Computed values

Task: estimate the r2SCAN+rVV10 result for ordered CdTe0.75S0.25 [Pmm2, No. 25].
Answer: bulk modulus 46 GPa